First-principles data

Formula, Symmetry, Case, Method, Remark, Result
fluorinated β-Ga2O3(010) with 11.6 F/nm², -, "top Ga atom (originally bonded to 3 F and 2 O) carrying 1 N2H4, cell area 1.37 nm²", r²SCAN+rVV10, "the surface is metastable, as it has a lower form", Bader charge of the Ga atom 2.01 e; total Bader charge of the ligands 0.26 e; outward displacement of the Ga atom 0.13 Å; length of the Ga atom's shortest bond to the surface 1.87 Å; number of the Ga atom's remaining bonds to the surface 4
zinc blende BP, -, Ga atom occupying a B lattice site (GaB), r2SCAN, -, Bader charge of the Ga atom (defect charge 0) 0.80 e
monoclinic Al7BN8, Cm, "Ga atom occupying an Al lattice site (GaAl), atomically ordered alloy, substitution at the 4b Wyckoff site, 4 neighbouring N atoms, average site–N distance 1.90 Å", r2SCAN, "this charge state isn't settled; may be far off, from a poor partition", Bader charge of the Ga atom (defect charge -2) 1.63 e
cubic Y2O3, Ia-3, "Ga atom occupying an Y lattice site (GaY), Wyckoff 8a site, 6-fold coordinated by O, mean neighbour distance 2.28 Å", r2SCAN, this charge state isn't settled, Bader charge of the Ga atom (defect charge +3) 1.91 e; Bader charge of the Ga atom (defect charge 0) 1.95 e; Bader charge of the Ga atom (defect charge -2) 0.73 e
"InN(0001)-(2×2)-In_ad, clean surface", -, "neutral Ga atom on In's site, surface supercell of 1.30 nm²", r²SCAN+rVV10, its electronic state is in doubt, Bader charge of the Ga atom (in an adatom's place) -0.05 e; Bader charge of the Ga atom (in the top atomic layer (a threefold site)) 1.54 e; Bader charge of the Ga atom (in the third atomic layer) 1.66 e
Cu2O, Pn-3m, Ga on Cu's site, r2SCAN, -, Bader charge of the Ga atom (defect charge +2) 1.15 e; Bader charge of the Ga atom (defect charge +1) 0.98 e; Bader charge of the Ga atom (defect charge 0) 0.74 e
HfZrO4, Cmmm, Ga on Zr's site, r2SCAN, -, Bader charge of the Ga atom (defect charge +2) 2.00 e; Bader charge of the Ga atom (defect charge -1) 2.02 e
"AlN(000-1)-(2×2)-Al_ad, clean surface", -, "neutral Ga atom on Al's site, surface supercell of 1.00 nm²", r²SCAN+rVV10, -, Bader charge of the Ga atom (in an adatom's place) 1.34 e; Bader charge of the Ga atom (in the second atomic layer) 1.70 e; Bader charge of the Ga atom (in the fourth atomic layer) 1.65 e; Bader charge of the Ga atom (in the sixth atomic layer) 1.66 e
Si2ON2, Cmc21, Ga on Si's site, r2SCAN, -, Bader charge of the Ga atom (defect charge -1) 1.84 e; Bader charge of the Ga atom (defect charge -3) 1.22 e
zinc blende InAs, F-43m, Ga atom occupying an In lattice site (GaIn), r²SCAN+rVV10, -, Bader charge of the Ga atom (defect charge 0) 0.78 e
"GaF3(01-12), fivefold site", -, "top Ga atom (originally bonded to 5 F) carrying 2 OCH3 (the surface has 2 F fewer), cell area 2.01 nm²", r²SCAN+rVV10, a state may be metastable, Bader charge of the Ga atom 2.14 e; total Bader charge of the ligands -1.19 e; outward displacement of the Ga atom 0.14 Å; length of the Ga atom's shortest bond to the surface 1.84 Å; number of the Ga atom's remaining bonds to the surface 3
hawleyite (CdS), -, Ga atom occupying a Cd lattice site (GaCd), r2SCAN, -, Bader charge of the Ga atom (defect charge +1) 1.35 e
tetragonal PbTiO3, -, Ga atom occupying a Pb lattice site (GaPb), r2SCAN, -, Bader charge of the Ga atom (defect charge +1) 1.92 e; Bader charge of the Ga atom (defect charge -1) 0.81 e
cubic Dy2O3, -, "Ga atom occupying a Dy lattice site (GaDy), Wyckoff 8a site, 6-fold coordinated by O, mean neighbour distance 2.28 Å", r2SCAN, -, Bader charge of the Ga atom (defect charge +2) 1.97 e; Bader charge of the Ga atom (defect charge 0) 1.95 e; Bader charge of the Ga atom (defect charge -2) 0.73 e
"GaN(0001), with three F for every four top Ga atoms", -, "top Ga atom (originally bonded to 3 N and 3 F) carrying 2 Cl (the surface has 2 F fewer), cell area 1.40 nm²", r²SCAN+rVV10, the polar slab has an unscreened field, Bader charge of the Ga atom 1.79 e; total Bader charge of the ligands -1.16 e; outward displacement of the Ga atom -0.09 Å; length of the Ga atom's shortest bond to the surface 1.94 Å; number of the Ga atom's remaining bonds to the surface 4
α-AlF3, R-3c, Ga atom occupying an Al lattice site (GaAl), r2SCAN, -, Bader charge of the Ga atom (defect charge 0) 2.27 e; Bader charge of the Ga atom (defect charge -2) 0.95 e
MgAl2O4 spinel, Fd-3m, Ga on Al's site, r2SCAN, -, Bader charge of the Ga atom (defect charge 0) 1.99 e; Bader charge of the Ga atom (defect charge -2) 0.72 e